Calculated properties

At the r2SCAN meta-GGA level, substitutional Pd on the Ir site (Pd_Ir) (site 1 of 3) in Sr2MgIr4Sb3 in C222, #21 (on 1 of 12 sublattice sites) shows a substitution energy of -0.5 eV.